Calculated properties

We ran r²SCAN+rVV10 on orthorhombic CdBaGeTe4 in Ama2 and found that its cell volume per atom is 36.5 Å3/atom. When rhombohedral Al4CdAs4Se in R3m is calculated with HSE06, the cell volume per atom is 23.9 Å3/atom. We ran r2SCAN on orthorhombic PbPd2Ca2 in Immm and found that its cell volume per atom is 23.5 Å3/atom. We ran r2SCAN on cubic PuGe3 in Pm-3m and found that its cell volume per atom is 19.3 Å3/atom.